DFT results

* LaGdO2Br2 in P4mm, No. 99: r2SCAN+rVV10 number of electrons in occupied 4f states per Gd atom 7.1, centroid of the occupied Gd 4f PDOS (E_VBM = 0) -2.80 eV, number of electrons in occupied 2p states per O atom 4.8, centroid of the occupied O 2p PDOS (E_VBM = 0) -1.68 eV, number of electrons in occupied 4p states per Br atom 5.4, centroid of the occupied Br 4p PDOS (E_VBM = 0) -1.49 eV